First-principles data

KNb₄O₆ (P4/mmm), crystal structure from r2SCAN
functional: r2SCAN+SOC
ballistic conductance per area (across the (001) plane): 0.339 ×10¹⁵ S/m²
ballistic conductance per area (across the (100) plane): 0.372 ×10¹⁵ S/m²
ballistic conductance per area (across the (110) plane): 0.324 ×10¹⁵ S/m²
ballistic conductance per area (across the (101) plane): 0.393 ×10¹⁵ S/m²
ballistic conductance per area (across the (111) plane): 0.355 ×10¹⁵ S/m²